First-principles data

According to BLYP, Pb3Sn2SSe4 (R3m) (remark: doubtful: it includes the strain energy of another functional's geometry) has a formation energy from the elements of -0.58 eV/atom.
According to GGA-PBEsol, ScRh4In3 intermetallic (Pmmm, #47) (+1.5% uniaxial strain along [010]) has a volume per atom of 16.3 Å³ per atom.
At the HSE level, Hg2Be5S7 (mercury beryllium sulfide) (I-4m2, #119) shows a volume per atom of 17.1 Å³ per atom.
According to r²SCAN, Y2BiS2 (yttrium bismuth sulfide) (I4/mmm, #139) (remark: doubtful: the cell is unstable against strain in DFT) has a C11 of 46.11 GPa, a C12 of 57.28 GPa, a C13 of 22.91 GPa, a C33 of 49.00 GPa and a C44 of -10.95 GPa.
According to MVS, In4NPAs2 (P3m1, #156) (at 4 GPa) has an electronic DOS in a window of about ±0.2 eV centered on the Fermi energy of 0.040 states/eV per atom.
According to r²SCAN, cadmium pyroarsenate (Cd2As2O7) (P-1, #2) has a D_calc of 5.295 g/cm3, an average nearest-neighbor distance of 1.790 angstrom, a length of lattice vector a of 4.893 angstrom, a lattice parameter b of 5.735 angstrom, a cell length c of 11.45 angstrom and a Cd-site bond distance averaged over the first neighbor shell of 2.293 angstrom.
According to r²SCAN-L, zinc aluminum selenide (ZnAl2Se4) (R-3m, #166) (+2% biaxial strain in the (0001) plane) has a harmonic mean of the directional hole effective masses of 0.802 m_e.
According to PET-OMat-S (machine-learned potential), Sc2SSe2 (I41md, #109) (at 2 GPa) has a volume per atom of 30.9 Å³ per atom.
According to MACE-MPA-0 (machine-learned potential), HfAuGa (P-62m) (on the lattice of HfRhGa) has a C44 of 104.0 GPa, an isotropic Poisson ratio (VRH) of 0.366, a longitudinal wave speed cL in a polycrystal of 4.639 km/s, a transverse elastic wave velocity in the polycrystal of 2.130 km/s and a Debye temperature derived from elastic moduli of 279.3 K.
At the GGA-PBEsol level, SbInO3 (Pnma, #62) shows a volume per atom of 13.3 Å³ per atom.
At the r²SCAN level, monoclinic Ba2BiTaO6 (+1.5% uniaxial strain along [001], other dimensions held) shows a threshold energy for strong absorption (10 per micrometer) of 3.651 eV, a R(589 nm) of 16.78 %, an optical constant n at 589 nm of 2.387, an absorption index k at 589 nm of 0.000, an optical constant n at 193 nm of 1.840 and an absorption index k at 193 nm of 1.490.
According to GGA-PBEsol, Ca2Pd6Ga intermetallic (C2/m, #12) (-1% uniaxial strain along [100]) has an electronic DOS in a window of about ±0.2 eV centered on the Fermi energy of 0.380 states/eV per atom, an elastic strain energy of 0.645 meV atom⁻¹ and a uniaxial stress (+ tensile, − compressive) of -1.156 GPa.